Simulation summary

| formula | case | functional | remark | result |
|---|---|---|---|---|
| polar orthorhombic (Pca21) Hf0.5Zr0.5O2 with Ce on 6.25% of the cation sites | (111) film at -3% biaxial strain, one quasi-random Hf15Zr15Ce2O64 cell, uniform polarization reversal with the polar and spacer layers swapping roles | DFT-LDA | not checked against measurements | ΔE_sw (switching barrier) 17.0 meV per formula unit; energy offset of the reversed-polarization state from the starting state, without dopant migration -1.6 meV per formula unit; P_s = ΔP/2 along the c axis 56.5 μC/cm² |
| wurtzite GaN doped with 8.33% Y on the cation sites | σ = 0, Ga44Y4N48 SQS (one configuration), homogeneous P reversal, wurtzite → h-BN-like → inverted wurtzite | HSE06 on r2SCAN+rVV10 geometries | not checked against measurements | ΔE_sw (switching barrier) 417.6 meV per formula unit |
| Al,Ti-codoped polar orthorhombic (Pca2_1) HfO2 with Al on 6.25% and Ti on 3.12% of the cation sites and compensating vacancies on 1.56% of the O sites | zero external stress, single Hf29Al2TiO63 SQS cell, lowest-lying free (unconstrained) switching path found, 32-f.u. cell | HSE06 on r2SCAN+rVV10 geometries | not checked against measurements; the saddle is unconfirmed | ΔE_sw (switching barrier) 29.6 meV per formula unit |
| polar orthorhombic (Pca21) ZrO2 with Mg on 6.25% of the cation sites and compensating vacancies on 3.12% of the O sites | stress-free, one quasi-random Zr30Mg2O62 cell, uniform polarization reversal with the polar and spacer layers swapping roles | DFT (PBEsol) | not checked against measurements | ΔE_sw (switching barrier) 29.2 meV per formula unit; energy offset of the reversed-polarization state from the starting state, without dopant migration 25.6 meV per formula unit; P_s = ΔP/2 along the c axis 43.7 μC/cm² |
| polar Pca2₁ Hf0.5Zr0.5O2 containing Ca on 3.12% of cation sites together with compensating O-site vacancies on 1.56% of O sites | (001)-oriented film at -1% biaxial strain, single Zr16Hf15CaO63 special quasirandom structure, lowest unconstrained polarization-switching path found for 32 formula units | DFT (PBEsol) | not checked against measurements | ΔE_sw (switching barrier) 29.8 meV per formula unit |
| wurtzite AlN doped with 8.33% La on the cation sites | (0001) film with ε_xx = ε_yy = -1% in the film plane, one Al44La4N48 SQS supercell, all dipoles reversed together via the layered hexagonal structure | r2SCAN meta-GGA | not checked against measurements | ΔE_sw (switching barrier) 497.9 meV per formula unit; energy offset of the reversed-polarization state from the starting state, without dopant migration 0.8 meV per formula unit; P_s = ΔP/2 along the c axis 131.6 μC/cm² |
| wurtzite Al0.67Sc0.33N doped with 16.7% B on the cation sites | (0001) film with ε_xx = ε_yy = -1% in the film plane, one Al24Sc16B8N48 SQS supercell, all dipoles reversed together via the layered hexagonal structure | HSE06 on r2SCAN+rVV10 geometries | not checked against measurements | ΔE_sw (switching barrier) 265.3 meV per formula unit |
| polar orthorhombic (space group No. 29) ZrO2 with Ge on 6.25% of cation sites, the dopants arranged to fill adjacent cation planes normal to c in turn | stress-free conditions, Zr30Ge2O64 computational cell, concerted polarization reversal of the whole cell via the tetragonal state | r2SCAN+rVV10 | not checked against measurements; the path passes a structure below both polar states | ΔE_sw (switching barrier) 4.5 meV per formula unit |
| Gd,Ga-codoped polar orthorhombic (Pca2_1) ZrO2 with Gd on 3.12% and Ga on 3.12% of the cation sites and compensating vacancies on 1.56% of the O sites | zero external stress, single Zr30GdGaO63 SQS cell, lowest-lying free (unconstrained) switching path found, 32-f.u. cell | r2SCAN meta-GGA | not checked against measurements; its saddle is one of uniform reversal | ΔE_sw (switching barrier) 20.7 meV per formula unit |
| polar orthorhombic (Pca21) HfO2 with Ce on 6.25% of the cation sites | (001) thin film, in-plane biaxial strain -3%, one Hf30Ce2O64 quasirandom supercell, homogeneous ferroelectric switching along the Pbcm path in which O²⁻ penetrates the cation planes | r2SCAN meta-GGA | not checked against measurements | ΔE_sw (switching barrier) 128.6 meV per formula unit; energy offset of the reversed-polarization state from the starting state, without dopant migration -0.1 meV per formula unit; P_s = ΔP/2 along the c axis 68.9 μC/cm² |
| wurtzite AlN doped with 8.33% Sc on the cation sites | (0001)-oriented film at +3% biaxial strain, single Al44Sc4N48 special quasirandom structure, lowest unconstrained polarization-switching path found for 48 formula units | DFT-LDA | not checked against measurements | ΔE_sw (switching barrier) 69.0 meV per formula unit |
| polar orthorhombic (Pca21) HfO2 with Gd on 12.5% of the cation sites, Ti on 6.25% of the cation sites and compensating vacancies on 3.12% of the O sites | stress-free, one quasi-random Hf26Gd4Ti2O62 cell, uniform polarization reversal with oxygen crossing the cation planes, through Pbcm | r2SCAN+rVV10 | not checked against measurements; the polar phase is strongly distorted | ΔE_sw (switching barrier) 155.2 meV per formula unit; energy offset of the reversed-polarization state from the starting state, without dopant migration 43.8 meV per formula unit; P_s = ΔP/2 along the c axis 70.1 μC/cm² |
| wurtzite GaN with Mg on 4.17% of the cation sites and O on 4.17% of the anion sites | stress-free, one quasi-random Ga46Mg2N46O2 cell, uniform polarization reversal through the layered hexagonal structure | r2SCAN+rVV10 | not checked against measurements | ΔE_sw (switching barrier) 445.4 meV per formula unit; energy offset of the reversed-polarization state from the starting state, without dopant migration 0.4 meV per formula unit |
| polar orthorhombic (Pca21) HfO2 with Ce on 25% of the cation sites | zero external stress, single Hf24Ce8O64 SQS cell, lowest-lying free (unconstrained) switching path found, 32-f.u. cell | r2SCAN meta-GGA | not checked against measurements | ΔE_sw (switching barrier) 20.7 meV per formula unit |
| polar orthorhombic (Pca21) Hf0.5Zr0.5O2 with Ti on 6.25% of the cation sites | (111)-oriented film at -1% biaxial strain, single Hf15Zr15Ti2O64 special quasirandom structure, lowest unconstrained polarization-switching path found for 32 formula units | DFT (PBEsol) | not checked against measurements | ΔE_sw (switching barrier) 34.8 meV per formula unit |
| orthorhombic Pca2_1 Hf0.5Zr0.5O2 doped with Si on 6.25% of the cation sites, with uncompensated vacancies on 3.12% of the O sites | σ = 0, one Hf15Zr15Si2O62 SQS supercell, coherent polarization reversal with polar/spacer layer exchange | DFT (PBEsol) | not checked against measurements; the polar phase is strongly distorted | ΔE_sw (switching barrier) 37.1 meV per formula unit; energy offset of the reversed-polarization state from the starting state, without dopant migration 22.2 meV per formula unit; P_s = ΔP/2 along the c axis 38.7 μC/cm² |
| wurtzite Al0.75Sc0.25N with Ga on 16.7% of the cation sites | (0001) film at -1% biaxial strain, one quasi-random Al28Sc12Ga8N48 cell, lowest unconstrained path found for polarization reversal in 48 formula units | DFT (PBEsol) | not checked against measurements | ΔE_sw (switching barrier) 84.1 meV per formula unit |
| polar orthorhombic (Pca21) HfO2 with Te on 6.25% of the cation sites | zero stress, single Hf30Te2O64 SQS, homogeneous polarization switching via Pbcm, O ions crossing the cation planes | r2SCAN meta-GGA | not checked against measurements | ΔE_sw (switching barrier) 186.1 meV per formula unit; energy offset of the reversed-polarization state from the starting state, without dopant migration 0.1 meV per formula unit; P_s = ΔP/2 along the c axis 72.7 μC/cm² |
| wurtzite Al0.67Sc0.33N doped with 12.5% Gd on the cation sites | σ = 0, Al26Sc16Gd6N48 SQS (one configuration), homogeneous P reversal, wurtzite → h-BN-like → inverted wurtzite | r2SCAN+rVV10 | not checked against measurements | ΔE_sw (switching barrier) 112.7 meV per formula unit; energy offset of the reversed-polarization state from the starting state, without dopant migration 11.2 meV per formula unit |
| ZrO2:(Al,F) in the polar Pca2₁ phase, 6.25% cation-site Al and 3.12% anion-site F | zero external stress, single Zr30Al2O62F2 SQS cell, lowest-lying free (unconstrained) switching path found, 32-f.u. cell | r2SCAN meta-GGA | not checked against measurements | ΔE_sw (switching barrier) 31.2 meV per formula unit |
| wurtzite Al0.83Sc0.17N doped with 4.17% Y on the cation sites | σ = 0, Al38Sc8Y2N48 SQS (one configuration), homogeneous P reversal, wurtzite → h-BN-like → inverted wurtzite | r2SCAN meta-GGA | not checked against measurements | ΔE_sw (switching barrier) 170.9 meV per formula unit; energy offset of the reversed-polarization state from the starting state, without dopant migration 0.9 meV per formula unit |
| wurtzite GaN doped with 41.7% Sc on the cation sites | zero external stress, single Ga28Sc20N48 SQS cell, lowest-lying free (unconstrained) switching path found, 48-f.u. cell | r2SCAN meta-GGA | not checked against measurements | ΔE_sw (switching barrier) 72.4 meV per formula unit |
| polar orthorhombic (Pca21) HfO2 with Al on 6.25% of the cation sites and compensating vacancies on 1.56% of the O sites | (001) film at 0% biaxial strain, one quasi-random Hf30Al2O63 cell, lowest unconstrained path found for polarization reversal in 32 formula units | DFT (PBEsol) | not checked against measurements | ΔE_sw (switching barrier) 30.4 meV per formula unit |
| polar o-ZrO2 co-doped on the cation sublattice with Gd (6.25%) and Ta (6.25%) | zero external stress, single Zr28Gd2Ta2O64 SQS cell, lowest-lying free (unconstrained) switching path found, 32-f.u. cell | r2SCAN meta-GGA | not checked against measurements; its saddle is one of uniform reversal | ΔE_sw (switching barrier) 27.8 meV per formula unit |